With r²SCAN, we obtain for Sc5CoCu4 (P4/mmm, No. 123) an avg. Bader vol. (Sc) of 11.4 Å^3, an avg. Bader vol. (Co) of 21.4 Å^3 and an avg. Bader vol. (Cu) of 22.1 Å^3.